crystal & symmetry & case & theory & mean outward NN displacement Δr around the defect [Å] & maximum host-atom displacement [Å] \\
\hline
Hg7ZnSe3Te5 & No. 8 & neutral missing Hg atom (site 2 of 7), 48-atom cell & r2SCAN & -0.148 & 0.301 \\
Mg2Cd4S3Se3 & No. 156 & neutral missing Cd atom (next to 4 Se), 48-atom cell & r2SCAN & -0.138 & 0.140 \\